Computed values

Compound  Case  Method  Remark  Result
β-Ga2O3 (C2/m) with Nb on 2.5% of the Ga sites (9.5×10²⁰ cm⁻³)  periodic array of neutral dopants, site beside 6 O, at the undoped r2SCAN lattice, site symmetry m, no spin-orbit coupling  LAK on r2SCAN geometries  the same calculation in HSE06 missed its lab check; dopant states pin the Fermi level, so the carrier count is an estimate  optical bandgap increase with EF raised rigidly in the undoped host bands to give the same electron count 0.684 eV; rigid-band electron optical effective mass of the undoped host at equal carrier density 0.370 m₀; unscreened plasma energy of the undoped host in the rigid-band approximation at the same electron concentration 1.30 eV
amorphous SiOCN containing 11 atomic percent hydrogen (modeled as Si40O40N18C10H14)  one CO2 molecule, lowest-energy solute site in one amorphous cell, centred 2.66 Å from the nearest atom of the solute-free host, minimum solute–host separation r(O–H) = 2.09 Å  r2SCAN on r2SCAN+rVV10 geometries  not checked against measurements; the glass is a bond-switching model; for the intact gas, which may also react with the glass  solution energy E_sol (gas-phase reference, negative = bound) -0.16 eV
indium zinc oxide (amorphous, 1 In per 1 Zn)  In atom (bonded to 6 O; to 5 O without the defect; 3.38 Å from the defect) at interstitial H (charge -1; as H on metal; nearest metals In at 1.7 Å, In at 1.9 Å, In at 2.7 Å, In at 2.8 Å and In at 3.4 Å)  r²SCAN  not checked against measurements; a learned potential made the glass; usually not the lowest form at this charge; without the cell's charged background, about 0.2 eV higher per unit of positive charge; with the core hole its sign may differ  ΔEB(In 1s, initial state) with respect to the pristine-film In average 0.15 eV; initial-state contribution to the In 1s binding energy shift, referenced to the same atom with no defect present -0.47 eV
short-circuited Pt(001)/PbTiO3(001)/Pt(001) capacitor with a tetragonal P4mm film  9 cation planes thick, ending in TiO2, fcc Pt strained to fit the film, abrupt single-domain model, planes counted from the interface that the polarization points away from  r2SCAN+rVV10  not checked against measurements  N(EF) in cation plane 7 0.023 per eV per cation; N(EF) in cation plane 8 0.042 per eV per cation; N(EF) in cation plane 9 0.20 per eV per cation
CH3C(CH)N* → CH2C(CH)N* + H* on Mo(111)  -  harmonic transition-state theory on rev-vdW-DF2  this method missed its lab check on barriers  log10(kf/s⁻¹) at 200 °C 3.6; log10(kf/s⁻¹) at 300 °C 5.2; log10(kf/s⁻¹) at 400 °C 6.3; log10 of the backward rate constant in site⁻¹ s⁻¹ at 300 °C and unit coverages 5.1
interstitial C at the coincidence interface of Al3Sc(111) with Ti-terminated TiN(111)  one solute atom per 0.87 nm², matched at 1:4 surface cells, rotated by 0°, TiN strained by -3.4% and -3.4%  PBEsol  the same calculation in r2SCAN missed its lab check; an idealized interface, with no sites tried inside the TiN; the conductor would break within itself first  change in Griffith work of interfacial separation per solute atom (Rice-Wang, negative if embrittling), solute on the Al3Sc fracture surface 0.09 eV
hexagonal gallium mononitride  Fe interstitial defect (Fe_i), charge +1, spin 3/2, about C3v symmetry, nucleus: Ga with 4 N at 1.94 to 1.95 Å, 4.04 Å from the atom with the most spin, mean of 3 alike  HSE06  the isotropic part lacks core polarization  ⁶⁹Ga isotropic hyperfine coupling 30.3 MHz; ⁶⁹Ga anisotropic hyperfine parameter b (A∥ = a + 2b) 1.48 MHz
the gas-phase reaction Ti(C5Me5)(OiPr)3 → Ti(C5Me5)(OiPr)2 + OiPr  -  r2SCAN-D4//PBE0-D3(BJ)  not checked against measurements  bond dissociation enthalpy (BDE) at 298 K 376.5 kJ/mol